[DD-PBE0 on HSE06 geometries] cubic diamond (carbon), substitutional Zr (Zr_C), charge +1, spin 1/2, about Cs symmetry, nucleus: C with 4 C at 1.48 to 1.57 Å, 3.28 Å from the atom with the most spin, mean of 2 alike: ¹³C Fermi contact term a = 11.6 MHz, dipolar part of the ¹³C hyperfine interaction, (A∥ − A_iso)/2 = 0.79 MHz, Voronoi spin population of the atom = 0.006 electrons
[DD-PBE0 on HSE06 geometries] 4H-SiC in P63mc, Mg on Si's site next to O on C's site, 4H polytype, charge -1, spin 1/2, on the hexagonal site of C and the quasi-cubic site of Si, about Cs symmetry, nucleus: C with 4 Si at 1.88 to 1.90 Å, 3.57 Å from the atom with the most spin: ¹³C Fermi contact term a = 15.7 MHz, dipolar part of the ¹³C hyperfine interaction, (A∥ − A_iso)/2 = 0.25 MHz, Voronoi spin population of the atom = 0.003 electrons